r2SCAN+DMFT at 600 K with a fixed double counting gives Ca2NiSi (No. 38) (double counting: fixed, bands: r2scan, kelvin: 600) a percentage of magnetic-ion-derived states at the poorer edge of the DMFT gap Eg, reported as 0 if Eg is zero or set by a wide band of 0.00 %.
r2SCAN gives the (101) surface plane of Co2GeP (No. 31) (NM calculation) a surface energy γ of 1.7 J/m2.
r2SCAN gives CuZn2InSe4 (No. 8) a mass per unit volume of 5.48 g cm⁻³, a formation energy ΔEcp relative to the most competing phases of 24 meV atom⁻¹ and an E_coh of 3.10 eV/atom.
r2SCAN predicts that Ca4PtO6 (No. 167) has a heat of formation of -2.6 eV/atom.
r2SCAN gives HfSe3 (No. 11) a heat of formation of -1.2 eV/atom.
r2SCAN predicts that Li3Rh2Sn3 (No. 224) has a net spin moment of 0.0 μB per atom.
r2SCAN gives K2PbCl4 (Pbam) a V/N of 32 Å3/atom.
r2SCAN gives Sc3Co2Si3 (Cmcm) (remark: the magnetic order is undecided) a maximum on-site magnetic moment of 0.85 μ_B, a saturation magnetic polarisation Js of 0.00 T, an absolute DOS spin polarization at EF of 0.00 % and an energy by which FM order is favored over the best competing order of -4 meV per magnetic atom.
r2SCAN gives the (110) surface plane of RhPt3 (No. 139) a surface energy γ of 2.1 J/m2.
G₀W₀@r2SCAN, before the exciton predicts that SrTe2 (No. 140) has a calculated Eg (G0W0, no excitonic correction) of 1.33 eV.
r2SCAN predicts that the (31-2) surface plane of Fe3Co7 (No. 12) has a surface energy γ of 2.5 J/m2.
r2SCAN gives TiCoPt (No. 129) a calculated energy band gap of 0.0 eV.